DFT results

Compound & System & Method & Remark & Result \\
\hline
amorphous SiO2 with 4.1 OH/nm² & reaction [CHO2]* + MoCl5 → Cl* + [CHO2]MoCl4 at a full inhibitor layer of HCOOH (bound by HCOOH + OH* → CHO2* + H2O; 4.1 per nm²), less one molecule per cell,, cell footprint 1.45 nm², gas pressure set to 10 Pa & transition-state theory on HSE06-D3(BJ)//r²SCAN+rVV10 & not checked against measurements; a higher saddle may lie on the way; an unconfirmed saddle; one patch of a glass that a learned potential made; the separated products may be too high; the slab has a lower form; with estimated vibrations & log10 of the net rate per site in s⁻¹ at 250 °C, ignoring competing reactions -4.8; log10 of the net rate per site in s⁻¹ at 400 °C, ignoring competing reactions -4.1; log10 of the net rate per site in s⁻¹ at 550 °C, ignoring competing reactions -3.6 \\
Ru(0001) (clean surface) & reaction Hf(NMe2)4 → Hf(NMe2)3* + NMe2* (Hf(NMe2)4 = tetrakis(dimethylamido)hafnium) at a full inhibitor layer of ethanol (bound by EtOH → C2H5O* + ½ H2; 5.7 per nm²), less one molecule per cell,, cell footprint 1.57 nm², gas pressure set to 10 Pa & transition-state theory on r²SCAN+rVV10 & not checked against measurements; a product has no bond to the surface, and might desorb; an unconfirmed saddle; the inhibitors move aside, over an unknown barrier; the product can fall back, so it assumes a further step that takes 1 s; with estimated vibrations & log10 of the net rate per site in s⁻¹ at 150 °C, ignoring competing reactions -11.9; log10 of the net rate per site in s⁻¹ at 250 °C, ignoring competing reactions -11.4; log10 of the net rate per site in s⁻¹ at 350 °C, ignoring competing reactions -12.7 \\